Computed values

Task: estimate the r2SCAN meta-GGA result for gamma-Ca2SiO4 (space group Pnma).
Answer: G 53 GPa and Young's modulus of elasticity 135 GPa
In experiments on Ca2SiO4 (phase not stated), the Young's modulus is 140 GPa.

Task: estimate the r2SCANh result for cubic IrAsSe (space group #198).
Answer: formation energy from the elements -0.69 eV/atom

Q: What does r2SCAN meta-GGA give for monoclinic Cu2HgSiTe2Se2 (space group #5)?
A: The G is 25 GPa and the Young's modulus of elasticity is 65 GPa.

Task: estimate the r2SCAN meta-GGA result for orthorhombic MgPa2O6 (space group #71).
Answer: calculated E_gap 3.14 eV

Q: What does r2SCAN meta-GGA give for orthorhombic SrMgPt (space group #62)?
A: The volume per atom is 24.0 Å³/atom.

Q: What does r2SCAN meta-GGA give for orthorhombic Pr3Ag4Sn4 (space group #71)?
A: The calculated density is 8.14 g/cm^3, the decomposition energy (negative if stable) is -38 meV per atom and the total DOS at the Fermi energy is 0.20 per eV per atom.

Task: estimate the r2SCAN meta-GGA result for a neutral O vacancy in Li2SrTa2O7 (space group I4/mmm) (O-rich).
Answer: energy of formation 5.25 eV

Task: estimate the r2SCAN meta-GGA result for a tetragonal Hf3Te(110) slab (space group #82).
Answer: E_surf 0.80 J/m²

Task: estimate the the study of a defect (r2SCAN, against HSE06's band edges) result for Cu on Mg's site in Cu2MgSiS4 (space group Pmn21).
Answer: defect formation energy (DFE) with E_F at the center of the band gap, under defect-favoring growth conditions -0.40 eV

Q: What does HSE06 hybrid DFT give for triclinic Cu2ZnSnTe2Se2 (space group #1)?
A: The calculated E_gap is 0.76 eV.

Task: estimate the r2SCAN meta-GGA result for CaAg9Al2 (space group I41/amd).
Answer: formation energy from the elements -0.10 eV/atom

Task: estimate the a hydrogen-like model (on r2SCAN+rVV10's band mass) result for aluminum in an interstitial position (Al(i)) in rhombohedral CdGa4Sb4S (space group #160) (remark: a hydrogen-like estimate).
Answer: donor ionisation energy E_C − E_D calculated with HSE06 0.01 eV

Q: What does r2SCAN+rVV10 give for monoclinic Pd4PbGeAs2 (space group #6)?
A: The formation energy from the elements is -0.31 eV/atom.

Task: estimate the r2SCAN meta-GGA result for orthorhombic Ta2Nb3O12 (space group #60).
Answer: G 29 GPa and Young's modulus of elasticity 75 GPa

Task: estimate the r2SCAN+rVV10, without spin-orbit coupling, averaged at 300 K, over all directions result for tetragonal Sr8As5I (space group #82).
Answer: average hole effective mass 0.84 m_0

Q: What does r2SCAN+rVV10 give for orthorhombic SrSn2O3 (space group #54)?
A: The calculated density is 4.59 g/cm^3, the decomposition energy (negative if stable) is 133 meV per atom and the cohesion energy is 4.87 eV/atom.

Task: estimate the r2SCAN+U result for triclinic LaSc7Cr8Te8O48 (space group #2).
Answer: formation energy from the elements -2.32 eV/atom

Task: estimate the HSE06 hybrid DFT result for trigonal CaSiTeO6 (space group #149).
Answer: calculated smallest direct gap 5.91 eV, calculated density 4.55 g/cm^3 and decomposition energy (negative if stable) 14 meV per atom

Q: What does r2SCAN meta-GGA give for the (110) surface of Mn5Al8 (space group I-43m)?
A: The E_surf is 1.49 J/m².

Q: What does the RPA on formation and cohesion (on r2SCAN's orbitals) give for wurtzite InN (space group P63mc) (remark: from fcc In)?
A: The formation energy E_f at the RPA level is -0.04 eV/atom.
In experiments on InN (P63mc), the formation enthalpy is -4.8 kcal/mol (298 K).

Q: What does r2SCAN meta-GGA give for Tm6NpO12 (space group R-3)?
A: The G is 67 GPa and the Young's modulus of elasticity is 177 GPa.

Task: estimate the DFT-LDA result for a cubic nickel disilicide(311) slab (space group #225) (without spin polarization).
Answer: electron work function 5.12 eV
Measurements on NiSi2 (Fm-3m) find a work function of 5.03 eV.

Q: What does r2SCAN+rVV10 give for inverse trirutile Cr2TeO6?
A: The bulk elastic modulus is 229 GPa.

Q: What does r2SCAN meta-GGA give for trigonal Ti3MoGa2 (space group #164)?
A: The magnetic moment per atom is 0.00 μB per atom.

Task: estimate the r2SCAN meta-GGA result for tetragonal Pd4Pt4Ag (space group #139).
Answer: magnetic moment per atom 0.00 μB per atom

Q: What does RPBE give for the (112) surface of CaZn2Al2 (space group I4/mmm)?
A: The adsorption energy of atomic nitrogen at the GGA-RPBE level is -0.62 eV.

Q: What does r2SCAN meta-GGA give for a monoclinic Be8Sn8SbAs12P3(22-1) slab (space group #5)?
A: The E_surf is 0.83 J/m².

Task: estimate the HSE06 hybrid DFT result for orthorhombic BiInSe (space group #62).
Answer: N_v*K* for holes (HSE06) 5.6, minimum effective mass of holes over all directions at the HSE06 level 0.11 m_0, largest principal hole effective mass (HSE06) 1.13 m_0, min[E_VB1(k) − E_VB2(k)] for the top two valence bands near the VBM (HSE06) 0.03 eV, assured p-type complexity factor at the HSE06 level 5.6 and assured HSE06 hole DOS effective mass 0.87 m_0

Task: estimate the r2SCAN meta-GGA result for Sc5Al (space group Cmcm).
Answer: G 35 GPa and Young's modulus of elasticity 89 GPa

Task: estimate the r2SCAN+U result for La8YCu7O24 (space group Pm-3m).
Answer: maximum local magnetic moment 0.78 μ_B, magnetic polarization J 0.04 T and absolute spin polarisation at the Fermi level 21 %

Task: estimate the r2SCAN meta-GGA result for orthorhombic Ca2Au3Sb (space group #25).
Answer: calculated density 9.43 g/cm^3, decomposition energy (negative if stable) 50 meV per atom, cohesion energy 3.62 eV/atom and total DOS at the Fermi energy 0.35 per eV per atom

Task: estimate the r2SCAN+rVV10 result for rhombohedral Tm2PbTe (space group #166).
Answer: volume per atom 28.9 Å³/atom